DFT results

When Co_5 adsorbed on TMS-functionalized α-cristobalite SiO2(101) (2.4 O-TMS and 2.4 OH groups per nm²) (unreacted with the surface) is calculated with DFT-PBEsol (remark: the same calculation in r2SCAN+rVV10 missed its lab check; may include a change of the surface itself; an atom lies within the surface; rests on an intact structure that is metastable against reacting with the surface; the flat form may be barely stable, or a saddle; the flat form isn't level), the ΔE(upright or heaped − flat-lying) is -1.27 eV.

When the In cluster of 5 atoms on β-Si3N4(10-10) carrying 4.5 NH2/nm² and 4.5 NH/nm² (unreacted with the surface) is calculated with rev-vdW-DF2 (remark: the same calculation in r2SCAN+rVV10 missed its lab check; the flat form isn't level), the ΔE(upright or heaped − flat-lying) is -0.29 eV.

We ran RPBE on Nb_5 on β-Mo2N-structured tetragonal W2N(001), bare surface (unreacted with the surface) (remark: the same calculation in r2SCAN+rVV10 missed its lab check; rests on an intact structure that is metastable against reacting with the surface; the surface is metastable, as it has a lower form) and found that its ΔE(upright or heaped − flat-lying) is -0.03 eV.

We ran DFT-PBEsol on the clean distorted cubic TaN(100) surface with an adsorbed Re_6 cluster (unreacted with the surface) (remark: the same calculation in r2SCAN+rVV10 missed its lab check; rests on an intact structure that is metastable against reacting with the surface; a soft, vacancy-free slab, unlike the real crystal; the flat form isn't level) and found that its ΔE(upright or heaped − flat-lying) is -0.50 eV.

When the clean RuO2(110) surface with an adsorbed Au_4 cluster (unreacted with the surface) is calculated with RPBE (remark: the same calculation in r2SCAN+rVV10 missed its lab check; the slab's magnetism may be an artefact), the ΔE(upright or heaped − flat-lying) is -0.21 eV.

When the clean TaC(100) surface with an adsorbed Mn_4 cluster (unreacted with the surface) is calculated with DFT-PBEsol (remark: the same calculation in r2SCAN+rVV10 missed its lab check), the ΔE(upright or heaped − flat-lying) is 1.90 eV.

We ran r²SCAN+rVV10 on Cu_4 on NH-terminated TiN(111), NH filling every site of the next N layer (unreacted with the surface) (remark: this method missed its lab check; rests on an intact structure that is metastable against reacting with the surface; an idealized termination) and found that its ΔE(upright or heaped − flat-lying) is -1.43 eV.

When a 4-atom Pt cluster on Rh(111) (unreacted with the surface) is calculated with r²SCAN+rVV10 (remark: this method missed its lab check; a larger cell may hold a lower, longer shape; the program warned about an electronic state; the slab's magnetism may be an artefact), the ΔE(upright or heaped − flat-lying) is 1.09 eV.